DFT results

p(2×2)-O/Ir(111) (0.25 ML, fcc hollow), Cl atom (bonded to Mo, and to Ir of the surface; one of 2 alike) of intact adsorbed MoO2Cl2, surface coverage 0.98 nm⁻² | RPBE ΔSCF on r²SCAN+rVV10 geometries (remark: its lab check passed, but had no case like this; a bond of the surface opens) | core-level Cl 2p3/2 binding energy (from the Fermi level, calibrated to one measured line): 198.38 eV
fluorinated wurtzite ZnO(10-10), with 11.9 F per nm², Cl atom (bonded to 2 Zn of the surface) of reacted HfCl4 (split into Cl3Hf (on F, O and Zn) and Cl (on Zn)), coverage 0.75 per nm² | HSE06 ΔSCF on r²SCAN+rVV10 geometries (remark: its lab check passed, but had no case like this; the surface is metastable, as it has a lower form; other products may be lower) | core-level Cl 2p3/2 binding energy (from the vacuum level of the adsorbate-free surface, calibrated to one measured line): 205.63 eV